First-principles data

With r2SCAN, we obtain for intermetallic Pm3Au5 [P-62m, no. 189] a density of 12.60 g/cc, an energy relative to competing phases of 30 meV per atom and a density of states at the Fermi energy of 0.59 per eV per atom. Calculations on CoTeO4 [P2_1/c, no. 14] with r2SCAN yield a density of 6.24 g/cc, an energy relative to competing phases of 22 meV per atom and a crystal binding energy relative to isolated atoms of 4.20 eV/atom. Calculations on CaGe2O5 [Cmce, no. 64] with r2SCAN+rVV10 yield a density of 5.11 g/cc, an energy relative to competing phases of 98 meV per atom and a crystal binding energy relative to isolated atoms of 5.33 eV/atom. In the lab, CaGe2O5 (phase not stated) shows a density of 4.86 g/cm³. Calculations on Mg8Al8PO8N7 [P1, no. 1] with HSE06 yield a density of 2.99 g/cc and an energy relative to competing phases of 130 meV per atom. Calculations on CuC3N7H2 [P2_1/c, no. 14] with r2SCAN+rVV10 yield a density of 2.59 g/cc, an energy relative to competing phases of 245 meV per atom and a crystal binding energy relative to isolated atoms of 4.90 eV/atom. Calculations on Zr2Au3 [P4/nmm] with PBEsol yield a density of 13.73 g/cc, an energy relative to competing phases of 25 meV per atom and a density of states at the Fermi energy of 0.53 per eV per atom. Calculations on Y27BN26 [Fm-3m, no. 225] (spin-paired calculation) with r2SCANh yield a density of 5.78 g/cc. Calculations on Zn2Sn2SbP3 [C2, no. 5] with r2SCAN+rVV10 yield a density of 4.98 g/cc, an energy relative to competing phases of 32 meV per atom and a crystal binding energy relative to isolated atoms of 3.15 eV/atom. Calculations on intermetallic V9Zn [Cmmm, no. 65] with r2SCAN yield a density of 6.53 g/cc, an energy relative to competing phases of 7 meV per atom, a crystal binding energy relative to isolated atoms of 4.36 eV/atom and a density of states at the Fermi energy of 1.40 per eV per atom. Calculations on FeB-type HfSi [Pnma, no. 62] with PBEsol yield a density of 10.28 g/cc, an energy relative to competing phases of -78 meV per atom and a density of states at the Fermi energy of 0.20 per eV per atom. As measured, it has a density of 10.27 g/cm³ (FeB type). With r2SCAN+rVV10, we obtain for Tl2BaO2 [R-3m] a density of 8.63 g/cc, an energy relative to competing phases of 28 meV per atom and a crystal binding energy relative to isolated atoms of 4.08 eV/atom. Calculations on terbium dysprosium sulfide (Tb3Dy2S6) [C2/m, no. 12] with r2SCAN yield a density of 6.57 g/cc, an energy relative to competing phases of 2 meV per atom and a density of states at the Fermi energy of 0.35 per eV per atom.